Relaxed structures from a DFT study of a Ge vacancy near the interface of SiO2 on Ge(001)

They can include metastable forms and reference structures, such as a clean host or a free molecule. Learned potentials proposed many of the starting structures, and made any amorphous part.

A periodic cell (Ge95H4O71Si30, charge -2), relaxed in r2SCAN:
200
Lattice="11.3532 0 0 0 11.3532 0 -0.0758 -0.4005 28.642" pbc="T T T"
O 11.346 5.677 0.372
O 5.648 11.196 0.37
Ge 9.82 10.085 0.689
Ge 6.929 6.853 0.795
Ge 10.273 4.363 0.897
Ge 6.694 1.103 1.055
Ge 1.995 1.823 1.121
Ge 3.639 3.668 1.066
Ge 4.511 10.031 1.061
Ge 1.137 6.765 1.182
Ge 8.431 5.46 2.162
Ge 11.173 8.554 2.191
Ge 0.048 2.721 2.315
Ge 5.652 8.317 2.327
Ge 8.433 11.266 2.302
Ge 5.46 2.71 2.379
Ge 2.859 11.275 2.39
Ge 2.707 5.438 2.463
Ge 9.812 7.001 3.613
Ge 9.896 1.315 3.69
Ge 7.024 4.101 3.672
Ge 4.191 6.921 3.736
Ge 1.334 9.824 3.674
Ge 7.087 9.761 3.742
Ge 4.225 1.251 3.903
Ge 1.317 4.087 3.913
Ge 8.449 2.706 5.118
Ge 5.637 5.521 5.141
Ge 11.218 5.596 5.141
Ge 2.745 8.376 5.107
Ge 11.298 11.231 5.131
Ge 8.47 8.348 5.16
Ge 5.664 11.163 5.211
Ge 2.773 2.665 5.273
Ge 1.33 1.254 6.628
Ge 7.073 1.273 6.589
Ge 4.225 4.113 6.603
Ge 9.829 4.152 6.561
Ge 7.027 6.95 6.574
Ge 1.334 6.969 6.567
Ge 4.166 9.767 6.571
Ge 9.891 9.789 6.56
Ge 5.633 2.682 8.019
Ge 11.262 2.724 7.976
Ge 2.773 5.539 7.979
Ge 8.429 5.541 8.01
Ge 5.588 8.348 7.978
Ge 11.292 8.386 8.01
Ge 2.761 11.186 8.02
Ge 8.484 11.203 7.996
Ge 4.196 1.25 9.431
Ge 9.879 1.299 9.409
Ge 1.364 4.102 9.407
Ge 7.04 4.124 9.444
Ge 4.183 6.943 9.418
Ge 9.865 6.952 9.432
Ge 7.01 9.785 9.377
Ge 1.336 9.789 9.46
Ge 2.77 2.672 10.848
Ge 8.445 2.673 10.836
Ge 5.577 5.511 10.849
Ge 11.309 5.522 10.833
Ge 2.791 8.373 10.834
Ge 8.412 8.385 10.82
Ge 5.616 11.17 10.84
Ge 11.305 -0.073 10.855
Ge 6.95 1.336 12.249
Ge 9.912 4.066 12.243
Ge 1.384 6.944 12.246
Ge 9.799 9.872 12.2
Ge 4.264 4.007 12.281
Ge 6.993 6.966 12.259
Ge 4.115 9.831 12.289
Ge 1.453 1.205 12.352
Ge 11.292 8.495 13.522
Ge 2.839 5.46 13.626
Ge 8.422 5.48 13.583
Ge 8.353 -0.073 13.671
Ge -0.014 2.643 13.706
Ge 5.52 8.388 13.691
Ge 5.366 2.376 13.832
Ge 3.066 0.048 13.914
Ge 9.867 7.006 14.792
Ge 7.012 3.946 14.877
Ge 1.442 9.786 15.012
Ge 9.858 1.25 15.123
Ge 1.451 4.062 15.13
Ge 4.15 6.917 15.136
Ge 6.776 9.97 15.119
Ge 0.362 6.121 16.159
Ge 8.586 8.577 16.223
Ge 8.76 3.042 16.345
Ge 5.563 5.259 16.309
Ge 2.198 7.834 16.308
Ge 11.058 10.871 16.41
H 9.837 4.109 16.549
Ge 5.107 0.154 16.589
O 3.732 1.29 16.713
Ge 3.047 2.924 16.8
O 9.921 9.571 16.783
O 4.327 4.151 16.935
O 6.454 1.038 17.365
O 10.838 6.077 17.744
O 6.546 5.696 17.764
O 8.221 7.784 17.759
H 2.453 8.144 17.786
O 4.482 10.405 17.877
O -0.049 -0.024 18.143
O 8.372 2.64 18.053
O 5.627 8.048 18.159
Si 6.932 7.116 18.436
Si 7.008 1.956 18.567
O 1.328 4.643 18.742
Si 5.121 9.374 18.923
O 5.947 3.079 19.019
Si 2.307 3.403 19.023
Si 0.135 5.651 19.145
O 8.921 10.596 19.26
Si 10.525 10.758 19.437
O 6.386 9.986 19.706
O 3.612 3.981 19.771
O 7.244 1.103 19.923
O 0.783 6.925 19.904
O 11.045 9.299 19.906
O 7.305 7.081 20.048
O 4.05 8.892 20.03
O 10.418 4.917 20.099
Si 7.611 10.907 20.142
O 1.627 2.434 20.152
Si 5.15 3.82 20.171
O 5.622 5.311 20.486
O 10.792 0.424 20.67
Si 0.469 8.235 20.79
O 9.509 2.674 21.199
Si 6.915 5.967 21.157
Si 9.584 4.284 21.314
O 8.095 4.878 21.296
Si 3.376 8.385 21.383
O 1.841 8.893 21.357
O 3.335 6.758 21.479
O 5.248 3.053 21.599
Si 1.642 2.88 21.722
O 7.872 10.658 21.719
Si 10.417 1.477 21.814
O 1.658 4.525 21.763
O 11.02 7.719 22.116
O 0.394 2.159 22.427
Si 2.627 5.658 22.439
O 2.93 2.387 22.552
O 10.323 4.621 22.727
O 6.51 6.46 22.666
O 4.161 9.016 22.657
Si 4.258 3.257 22.861
O 9.66 0.711 23.028
Si 8.177 0.078 23.101
O 3.815 4.798 23.147
O 7.149 1.303 23.358
O 1.709 6.522 23.458
O 4.861 0.095 23.555
Si 0.341 7.4 23.56
Si 4.361 9.965 23.948
O 5.018 2.668 24.142
O 8.317 5.333 24.142
Si 5.78 1.25 24.21
Si 9.907 5.151 24.19
Si 7.074 6.339 24.191
O 0.653 8.823 24.249
O 7.98 10.371 24.306
O 10.651 6.56 24.46
O 7.591 7.803 24.611
O 2.936 10.153 24.675
O 5.528 9.367 24.912
Si 7.136 9.263 25.123
Si 1.641 9.465 25.338
O 10.223 4.131 25.41
O 6.128 5.74 25.389
O 6.105 0.988 25.781
O 8.309 2.423 26.06
O 0.8 10.541 26.217
O 2.19 8.269 26.281
Si 9.205 3.673 26.591
Si 6.88 2.039 26.745
H 9.681 7.97 26.655
O 7.566 9.37 26.688
O 6.009 3.425 26.8
Si 6.529 4.968 26.786
O 8.16 4.894 26.928
Si 8.659 8.531 27.567
Si 0.801 10.827 27.821
O 9.951 3.227 27.941
Si 2.444 8.325 27.873
O 1.665 0.813 28.086
O 5.919 5.706 28.098
O 7.193 1.459 28.201
O 3.946 8.806 28.199
H 3.906 3.62 28.269
O 2.099 6.887 28.479
O 7.991 7.387 28.463
O 1.451 9.476 28.495
O 10.728 -0.358 28.555

A periodic cell (Ge95H4O71Si30, charge -3, net moment 1 μB), relaxed in r2SCAN:
200
Lattice="11.3532 0 0 0 11.3532 0 -0.0758 -0.4005 28.642" pbc="T T T"
O 0.059 5.727 0.314
O 5.667 11.277 0.319
Ge 6.997 6.922 0.748
Ge 9.835 10.138 0.707
Ge 10.333 4.424 0.865
Ge 6.734 1.148 1.042
Ge 3.671 3.714 1.019
Ge 4.537 10.097 0.999
Ge 2.024 1.869 1.079
Ge 1.18 6.817 1.159
Ge 8.475 5.509 2.111
Ge 11.196 8.59 2.169
Ge 0.075 2.754 2.273
Ge 5.492 2.762 2.343
Ge 5.681 8.368 2.256
Ge 2.881 11.315 2.348
Ge 8.451 11.306 2.306
Ge 2.741 5.473 2.431
Ge 7.065 4.152 3.632
Ge 9.847 7.028 3.587
Ge 1.363 9.862 3.645
Ge 9.925 1.359 3.668
Ge 4.232 6.965 3.686
Ge 7.106 9.78 3.712
Ge 4.254 1.291 3.862
Ge 1.349 4.112 3.875
Ge 8.463 2.731 5.08
Ge 5.652 5.546 5.096
Ge 11.245 5.602 5.106
Ge 2.763 8.389 5.059
Ge 8.485 8.356 5.127
Ge 11.307 11.247 5.097
Ge 2.788 2.685 5.239
Ge 5.678 11.183 5.163
Ge 7.088 1.286 6.545
Ge 9.856 4.157 6.526
Ge 1.362 6.977 6.527
Ge 7.043 6.958 6.545
Ge 4.187 9.782 6.52
Ge 9.907 9.797 6.531
Ge 1.341 1.266 6.593
Ge 4.245 4.135 6.566
Ge 2.782 5.541 7.947
Ge 5.602 8.369 7.938
Ge 5.634 2.672 7.967
Ge 11.26 2.714 7.953
Ge 8.445 5.53 7.964
Ge 11.305 8.372 7.965
Ge 2.768 11.178 7.963
Ge 8.473 11.198 7.955
Ge 4.194 1.239 9.383
Ge 9.867 1.269 9.383
Ge 1.378 4.091 9.371
Ge 7.057 4.094 9.385
Ge 9.869 6.942 9.382
Ge 4.199 6.966 9.372
Ge 1.365 9.774 9.403
Ge 7.012 9.795 9.368
Ge 5.636 5.539 10.749
Ge 11.301 -0.134 10.786
Ge 2.758 2.625 10.811
Ge 8.421 2.636 10.823
Ge 11.301 5.5 10.772
Ge 2.813 8.388 10.82
Ge 8.426 8.371 10.773
Ge 5.561 11.15 10.83
Ge 4.25 4.082 12.126
Ge 9.92 4.025 12.184
Ge 1.367 6.948 12.163
Ge 6.995 6.982 12.211
Ge 9.823 9.832 12.165
Ge 1.405 1.148 12.292
Ge 6.981 1.202 12.262
Ge 4.152 9.797 12.355
Ge 2.797 5.453 13.506
Ge 8.524 5.534 13.473
Ge 11.3 8.432 13.509
Ge -0.032 2.592 13.662
Ge 5.619 2.718 13.668
Ge 5.637 8.395 13.743
Ge 8.332 11.09 13.684
Ge 2.936 0.005 13.908
Ge 9.968 6.895 14.839
Ge 7.172 4.166 14.924
Ge 9.832 1.154 15.048
Ge 1.599 3.885 15
Ge 4.139 6.863 15.012
Ge 1.391 9.722 15.06
Ge 6.785 9.97 15.3
Ge 3.829 2.421 15.436
Ge 0.521 5.925 16.111
Ge 8.56 8.43 16.159
Ge 8.591 2.795 16.341
Ge 5.44 5.202 16.283
Ge 2.244 7.749 16.261
Ge 10.943 10.755 16.418
O 4.419 3.775 16.594
O 9.875 9.41 16.85
H 9.501 3.642 17.244
O 7.463 1.94 17.44
Ge 4.012 0.955 17.505
O 8.032 7.505 17.604
O 11.053 5.798 17.71
H 2.527 8.008 17.743
O 6.009 5.776 17.897
O 5.543 8.337 17.977
O 3.98 10.55 18.014
O 11.174 -0.074 18.125
O 2.57 1.881 18.128
Si 6.653 7.192 18.363
O 5.207 1.401 18.721
Si 6.7 1.976 18.84
O 1.415 4.282 18.865
Si 4.942 9.556 18.863
Si 0.316 5.441 19.147
Si 2.472 3.089 19.185
O 3.857 3.888 19.431
O 8.886 10.377 19.361
O 6.521 3.432 19.516
Si 10.478 10.691 19.454
O 6.235 10.232 19.552
O 0.884 6.821 19.836
O 11.107 9.262 19.899
O 7.492 1.117 19.959
O 6.993 7.204 19.988
O 10.503 4.866 20.101
O 4.124 8.83 20.056
Si 7.569 10.875 20.136
Si 5.193 3.884 20.306
O 10.711 0.494 20.588
O 2.003 2.36 20.559
Si 0.54 8.144 20.717
O 5.507 5.35 20.848
O 9.417 2.773 21.235
O 8.163 5.165 21.249
Si 6.858 6.127 21.198
Si 9.572 4.388 21.313
O 1.869 8.873 21.302
Si 3.41 8.408 21.411
O 3.357 6.794 21.596
O 4.9 3.017 21.658
O 7.698 10.569 21.727
Si 10.334 1.532 21.759
O 1.725 4.569 21.899
Si 1.65 2.921 22.014
O 11.098 7.641 22.056
O 0.279 2.212 22.453
Si 2.665 5.723 22.588
O 10.323 4.705 22.724
O 6.583 6.688 22.716
O 4.152 9.114 22.668
O 9.588 0.671 22.913
Si 8.108 0.051 23.049
O 2.767 2.527 23.113
Si 4.18 3.326 23.073
O 7.126 1.312 23.31
O 3.852 4.9 23.336
O 4.819 0.189 23.612
O 1.726 6.59 23.579
Si 0.346 7.451 23.553
Si 4.343 10.043 23.975
O 8.312 5.399 24.141
Si 5.809 1.301 24.237
O 5.132 2.762 24.226
Si 9.902 5.231 24.185
Si 7.087 6.426 24.243
O 0.626 8.909 24.186
O 7.963 10.394 24.298
O 10.623 6.653 24.451
O 2.911 10.211 24.688
O 7.592 7.852 24.787
O 5.513 9.434 24.93
Si 7.118 9.342 25.183
Si 1.597 9.523 25.313
O 10.249 4.204 25.387
O 6.133 5.756 25.396
O 6.181 1.003 25.789
O 8.363 2.462 26.035
O 0.754 10.596 26.19
O 2.129 8.316 26.252
Si 9.247 3.72 26.572
H 9.717 8.197 26.61
Si 6.952 2.063 26.75
O 7.56 9.537 26.735
O 6.062 3.436 26.819
Si 6.557 4.988 26.791
O 8.19 4.925 26.912
Si 8.67 8.649 27.555
Si 2.442 8.398 27.837
Si 0.782 10.884 27.796
O 10.009 3.277 27.91
O 1.665 0.859 28.044
O 5.949 5.716 28.107
O 3.942 8.919 28.114
O 7.293 1.484 28.197
H 3.937 3.677 28.222
O 8.004 7.399 28.297
O 10.714 -0.298 28.531
O 2.159 6.961 28.472
O 1.436 9.532 28.462

A periodic cell (Ge95H4O71Si30, charge -4), relaxed in r2SCAN:
200
Lattice="11.3532 0 0 0 11.3532 0 -0.0758 -0.4005 28.642" pbc="T T T"
O 0.04 5.653 0.332
O 5.679 11.188 0.337
Ge 9.837 10.064 0.708
Ge 6.96 6.857 0.766
Ge 10.307 4.35 0.868
Ge 6.729 1.091 1.028
Ge 3.675 3.651 1.043
Ge 4.542 10.025 1.036
Ge 2.027 1.818 1.129
Ge 1.169 6.75 1.155
Ge 8.47 5.458 2.125
Ge 11.206 8.529 2.179
Ge 0.074 2.708 2.298
Ge 5.685 8.307 2.3
Ge 8.456 11.254 2.297
Ge 5.499 2.695 2.351
Ge 2.746 5.425 2.43
Ge 2.895 11.259 2.375
Ge 7.07 4.083 3.639
Ge 9.854 6.973 3.597
Ge 9.934 1.291 3.674
Ge 4.233 6.897 3.707
Ge 7.124 9.733 3.725
Ge 1.377 9.796 3.655
Ge 4.272 1.231 3.881
Ge 1.357 4.071 3.883
Ge 8.488 2.678 5.093
Ge 5.678 5.491 5.113
Ge 11.263 5.567 5.12
Ge 2.789 8.343 5.084
Ge 8.51 8.315 5.138
Ge 11.337 11.198 5.111
Ge 2.81 2.643 5.241
Ge 5.708 11.132 5.181
Ge 9.879 4.111 6.531
Ge 1.384 6.93 6.544
Ge 7.072 6.909 6.549
Ge 4.221 9.73 6.538
Ge 9.938 9.745 6.541
Ge 1.375 1.223 6.596
Ge 7.12 1.228 6.562
Ge 4.266 4.078 6.578
Ge 5.672 2.631 7.981
Ge 11.3 2.676 7.953
Ge 2.819 5.501 7.963
Ge 8.473 5.486 7.974
Ge -0.007 8.34 7.988
Ge 5.637 8.308 7.954
Ge 2.814 11.148 7.97
Ge 8.525 11.151 7.975
Ge 4.244 1.194 9.402
Ge 9.926 1.234 9.389
Ge 1.408 4.05 9.382
Ge 7.088 4.053 9.398
Ge 4.244 6.901 9.398
Ge 9.907 6.893 9.392
Ge 1.415 9.748 9.411
Ge 7.058 9.73 9.373
Ge 0.022 -0.146 10.804
Ge 2.813 2.61 10.816
Ge 8.464 2.588 10.805
Ge 5.648 5.449 10.795
Ge -0.015 5.462 10.8
Ge 8.468 8.309 10.798
Ge 2.868 8.355 10.807
Ge 5.652 11.115 10.835
Ge 9.883 9.802 12.143
Ge 4.326 3.95 12.22
Ge 9.927 3.977 12.191
Ge 1.434 6.92 12.159
Ge 7.036 6.886 12.236
Ge 1.505 1.124 12.319
Ge 7.017 1.227 12.27
Ge 4.208 9.76 12.332
Ge 2.87 5.426 13.491
Ge -0.011 8.407 13.49
Ge 0.015 2.572 13.63
Ge 8.477 5.396 13.557
Ge 8.39 11.071 13.639
Ge 5.691 8.361 13.719
Ge 5.393 2.313 13.809
Ge 3.13 0.024 13.928
Ge 9.938 6.9 14.787
Ge 7.028 3.896 14.888
Ge 9.893 1.116 15.022
Ge 1.526 3.998 14.963
Ge 4.193 6.847 15.016
Ge 1.484 9.714 14.999
Ge 6.806 9.99 15.265
Ge 0.463 5.98 16.061
Ge 8.603 8.467 16.125
Ge 2.257 7.73 16.236
Ge 8.772 2.87 16.271
Ge 5.482 5.165 16.292
Ge 3.187 2.628 16.356
Ge 11.049 10.74 16.398
H 9.843 3.927 16.549
O 9.967 9.4 16.785
O 4.279 4.014 16.867
O 8.192 7.578 17.643
O 1.955 2.866 17.744
O 10.973 5.787 17.658
H 2.544 8 17.716
O 6.004 1.158 17.765
O 6.269 5.724 17.829
O 8.373 2.347 17.945
O 5.652 8.225 17.985
O 4.185 10.416 18.012
O 11.284 -0.161 18.143
Ge 4.221 0.899 18.169
Si 6.822 7.149 18.345
Si 7.01 1.988 18.704
Si 5.035 9.397 18.897
Si 2.223 3.555 19.138
O 1.573 5.027 19.22
Si 0.167 5.787 19.154
O 8.844 10.549 19.242
O 6.337 3.327 19.311
Si 10.427 10.875 19.459
O 3.747 3.815 19.583
O 0.491 7.284 19.68
O 6.249 10.112 19.688
O 7.087 7.198 19.992
O 7.331 1.13 20.057
O 10.434 5.068 20.125
O 4.16 8.666 20.059
Si 7.553 10.895 20.145
O 1.585 2.632 20.331
Si 5.179 3.865 20.251
O 10.935 9.623 20.347
O 10.586 0.792 20.455
O 5.491 5.371 20.702
Si 0.431 8.384 20.835
Si 6.812 6.133 21.176
O 9.367 2.907 21.297
Si 9.549 4.507 21.331
O 8.092 5.168 21.31
O 1.88 8.956 21.298
Si 3.378 8.364 21.402
O 3.233 6.761 21.615
O 5.109 3.056 21.668
O 7.785 10.554 21.722
Si 10.279 1.652 21.759
Si 1.547 2.976 21.894
O 1.595 4.608 22.027
O 11.145 7.66 22.154
O 0.251 2.238 22.489
O 10.31 4.814 22.741
Si 2.605 5.705 22.656
O 6.482 6.645 22.712
O 4.139 9.035 22.678
O 2.81 2.452 22.759
O 9.579 0.729 22.899
Si 8.121 0.065 23.039
Si 4.186 3.283 22.965
O 7.104 1.301 23.306
O 3.816 4.835 23.307
O 4.827 0.124 23.545
Si 0.362 7.445 23.649
O 1.747 6.59 23.712
Si 4.345 9.996 23.953
Si 5.767 1.261 24.199
O 5.004 2.676 24.204
Si 9.876 5.26 24.215
O 8.283 5.414 24.162
Si 7.041 6.422 24.224
O 0.626 8.916 24.254
O 7.977 10.409 24.3
O 10.616 6.663 24.541
O 7.577 7.853 24.728
O 2.931 10.204 24.696
O 5.52 9.424 24.928
Si 7.128 9.339 25.159
Si 1.629 9.523 25.347
O 10.207 4.192 25.391
O 6.104 5.767 25.406
O 6.135 0.975 25.759
O 8.323 2.437 26.024
O 0.788 10.587 26.234
O 2.17 8.308 26.269
Si 9.208 3.69 26.568
H 9.676 8.076 26.62
Si 6.902 2.036 26.72
O 7.574 9.497 26.716
O 6.021 3.416 26.778
Si 6.521 4.966 26.783
O 8.152 4.894 26.924
Si 8.651 8.589 27.555
Si 0.804 10.844 27.84
O 9.971 3.229 27.902
Si 2.452 8.342 27.857
O 1.673 0.825 28.089
O 5.912 5.669 28.114
O 7.228 1.453 28.171
H 3.917 3.575 28.232
O 3.958 8.816 28.166
O 7.945 7.389 28.34
O 2.115 6.895 28.444
O 1.465 9.488 28.493
O 10.732 -0.36 28.573

A periodic cell (Ge95H4O71Si30, charge -4), relaxed in r2SCAN:
200
Lattice="11.3532 0 0 0 11.3532 0 -0.0758 -0.4005 28.642" pbc="T T T"
O 0.046 5.664 0.333
O 5.692 11.191 0.36
Ge 9.804 10.075 0.695
Ge 6.972 6.894 0.762
Ge 10.314 4.365 0.881
Ge 3.671 3.67 1.049
Ge 6.72 1.097 1.08
Ge 2.024 1.833 1.118
Ge 4.543 10.036 1.056
Ge 1.17 6.767 1.162
Ge 8.482 5.493 2.13
Ge 11.198 8.55 2.176
Ge 0.081 2.725 2.312
Ge 5.694 8.324 2.317
Ge 8.461 11.267 2.324
Ge 5.49 2.721 2.375
Ge 2.748 5.445 2.445
Ge 2.894 11.283 2.379
Ge 7.071 4.12 3.645
Ge 9.864 6.996 3.616
Ge 9.94 1.317 3.692
Ge 4.236 6.92 3.724
Ge 1.374 9.827 3.654
Ge 7.129 9.748 3.751
Ge 4.268 1.248 3.9
Ge 1.364 4.09 3.903
Ge 8.492 2.715 5.103
Ge 5.683 5.521 5.132
Ge 11.275 5.595 5.145
Ge 2.793 8.379 5.09
Ge -0.006 11.23 5.125
Ge 8.525 8.339 5.165
Ge 5.71 11.154 5.208
Ge 2.818 2.666 5.267
Ge 1.381 1.252 6.626
Ge 7.129 1.262 6.573
Ge 4.276 4.108 6.598
Ge 9.882 4.143 6.556
Ge 7.077 6.939 6.572
Ge 1.4 6.975 6.56
Ge 4.218 9.755 6.572
Ge 9.957 9.782 6.561
Ge 5.671 2.647 8.002
Ge 11.321 2.724 7.981
Ge 2.831 5.542 7.971
Ge 8.484 5.526 8.005
Ge 5.653 8.341 7.983
Ge 0.02 8.39 8.017
Ge 2.815 11.176 8.011
Ge 8.542 11.197 7.986
Ge 4.245 1.229 9.44
Ge 9.967 1.262 9.408
Ge 1.436 4.103 9.408
Ge 7.093 4.068 9.41
Ge 4.237 6.941 9.423
Ge 9.931 6.946 9.411
Ge 7.067 9.794 9.381
Ge 1.425 9.784 9.481
Ge 8.517 2.643 10.813
Ge 0.019 5.528 10.826
Ge 5.646 5.463 10.804
Ge 8.502 8.383 10.794
Ge 0.082 -0.041 10.887
Ge 2.738 2.57 10.856
Ge 2.937 8.434 10.873
Ge 5.59 11.079 10.862
Ge 7.08 1.187 12.18
Ge 4.232 4.001 12.206
Ge 9.973 4.037 12.221
Ge 7.069 6.919 12.173
Ge 1.455 6.999 12.2
Ge 9.926 9.851 12.174
Ge 1.66 1.042 12.524
Ge 4.072 9.938 12.509
Ge 8.529 5.512 13.521
Ge 0.033 2.572 13.627
Ge 5.703 2.581 13.628
Ge 2.858 5.491 13.575
Ge 5.658 8.348 13.58
Ge 0.084 8.551 13.566
Ge 8.444 11.153 13.677
Ge 9.981 7.006 14.774
Ge 7.143 4.069 14.937
Ge 1.371 4.13 15.007
Ge 1.69 9.921 15.035
Ge 9.935 1.177 15.102
Ge 4.193 6.966 15.055
Ge 6.914 9.804 15.133
Ge 4.782 1.363 15.622
Ge 4.513 10.252 16.08
Ge 0.403 6.114 16.155
Ge 8.689 8.493 16.205
Ge 3.153 3.043 16.304
Ge 8.837 2.968 16.311
Ge 5.525 5.312 16.301
Ge 2.209 7.82 16.288
Ge 11.142 10.789 16.462
H 9.913 4 16.652
O 6.026 1.757 16.907
O 9.942 9.542 16.868
O 4.188 4.347 16.987
O 6.565 5.649 17.745
O 10.821 6 17.72
O 2.432 2.412 17.845
O 8.224 7.744 17.759
H 2.587 7.935 17.776
O 4.591 10.397 17.948
O 8.274 2.514 17.962
O -0.038 -0.047 18.212
O 5.593 7.947 18.182
Si 6.758 2.075 18.29
Si 6.943 7.064 18.424
O 1.275 4.587 18.835
Si 5.133 9.287 18.956
O 6.012 3.238 19.124
Si 2.195 3.309 19.136
Si 0.074 5.607 19.142
O 8.882 10.742 19.26
O 6.754 0.883 19.38
Si 10.485 10.778 19.477
O 3.537 3.883 19.817
O 6.445 9.73 19.796
O 0.682 6.909 19.903
O 7.306 6.982 20.042
O 10.894 9.283 19.974
Si 7.466 10.945 19.981
O 10.309 4.914 20.093
O 4.025 8.846 20.052
Si 5.07 3.836 20.234
O 1.502 2.437 20.326
O 5.481 5.343 20.593
O 10.794 0.398 20.752
Si 0.388 8.218 20.789
O 9.461 2.64 21.204
Si 6.846 5.936 21.178
Si 9.494 4.257 21.305
O 7.982 4.795 21.335
O 1.77 8.896 21.32
Si 3.306 8.389 21.388
O 3.252 6.767 21.534
O 7.697 11.04 21.578
O 5.164 3.058 21.672
Si 10.374 1.464 21.863
Si 1.545 2.904 21.867
O 1.582 4.549 21.892
O 10.994 7.693 22.148
Si 2.577 5.681 22.522
O 0.294 2.177 22.568
O 2.842 2.419 22.692
O 10.24 4.624 22.711
O 6.491 6.478 22.692
O 4.072 9.053 22.663
Si 4.189 3.277 22.941
Si 8.056 0.192 23.047
O 9.58 0.713 23.066
O 3.774 4.828 23.221
O 7.097 1.429 23.452
O 4.843 0.12 23.584
O 1.689 6.562 23.555
Si 0.301 7.409 23.599
Si 4.299 9.996 23.951
O 7.812 10.356 24.118
O 4.931 2.69 24.235
Si 9.863 5.144 24.185
O 8.278 5.345 24.176
Si 7.033 6.345 24.221
Si 5.721 1.288 24.277
O 0.588 8.842 24.279
O 10.611 6.547 24.477
O 7.526 7.813 24.66
O 2.868 10.216 24.662
O 5.445 9.365 24.924
Si 7.065 9.3 25.08
Si 1.598 9.497 25.342
O 10.198 4.109 25.386
O 6.102 5.727 25.424
O 6.068 0.978 25.835
O 8.305 2.398 26.07
O 0.757 10.561 26.229
O 2.195 8.312 26.268
Si 9.204 3.651 26.589
H 9.678 8.089 26.604
O 7.59 9.517 26.605
Si 6.884 2.022 26.777
O 6.013 3.406 26.82
Si 6.526 4.95 26.814
O 8.159 4.869 26.936
Si 8.629 8.619 27.505
Si 0.79 10.84 27.835
O 9.981 3.221 27.923
Si 2.46 8.35 27.862
O 1.657 0.824 28.081
O 5.921 5.655 28.143
O 7.233 1.453 28.225
H 3.925 3.609 28.245
O 3.963 8.827 28.183
O 7.874 7.427 28.257
O 2.119 6.904 28.447
O 1.463 9.492 28.488
O 10.718 -0.362 28.566
